First-principles data

As measured, GaP (F-43m) has a Debye temperature of 446 K (300 K). With DFT (PBEsol), we obtain for hexagonal GaP an elastic Debye temperature of 431.9 K. With PET-OMat-S (machine-learned potential), we obtain for FeMn4Ge3 (P4/mmm) (remark: without LO-TO splitting) a top optical phonon of 254 cm-1. With DFT (PBEsol), we obtain for Os3As2 (P-3m1) a lowest optical phonon at the zone centre (negative if imaginary) of 91.53 cm⁻¹. Experimentally, HfSe2 (1T) has a band gap of 1.1 eV (indirect). Calculations on HfSe2 (R-3m) with rev-vdW-DF2 (remark: doubtful: two programs disagree under rev-vdW-DF2) yield a theoretical band gap of 0.2 eV. With r²SCAN+rVV10, we obtain for TiMoReS6 (Cm) (at 1.5 GPa) a density of states within about 0.2 eV of the Fermi level of 0.174 states/eV per atom. Calculations on W3B2 (P4/mbm) with HISS yield a density of states within about 0.2 eV of the Fermi level of 0.321 states/eV per atom, a shear modulus (Hill average) of 222.4 GPa, a Young's modulus (Hill average) of 558.0 GPa, an elastic constant C11 of 684.5 GPa, an elastic constant C12 of 206.4 GPa and an elastic constant C13 of 251.5 GPa. With DFT (r2SCAN), we obtain for Hg4CdSe2Te3 (Imm2) (+1% biaxial strain in the (010) plane, other dimensions held) an energy relative to the unstrained cell of 1.976 meV/atom and a mean in-plane stress, positive in tension of 0.941 GPa. Calculations on SnCSi (P-3m1) with AM05 yield an energy of formation of 0.5 eV/atom. With r²SCANh, we obtain for Sr2OIBr (Ima2) (+1.5% biaxial strain in the (100) plane) a theoretical smallest direct gap of 4.656 eV, an energy relative to the unstrained cell of 1.630 meV/atom and a mean in-plane stress, positive in tension of 0.554 GPa. With DFT (PBEsol), we obtain for ordered Si0.1Ge0.9 (I-4m2) a lowest optical phonon at the zone centre (negative if imaginary) of 61.26 cm⁻¹. Calculations on ordered Al0.75In0.25N (P-43m) with DFT (r2SCAN) yield a volume of 12 Å³/atom. With PET-OMat-S (machine-learned potential), we obtain for ordered AlP0.75As0.25 (R3m) (-0.5% biaxial strain in the (0001) plane) a mean lattice thermal conductivity at 300 K of 46.26 W/(m K), a lattice thermal conductivity across the c axis at 300 K of 56.05 W/(m K) and a mean lattice thermal conductivity at 300 K with a single isotope of each element of 46.26 W/(m K).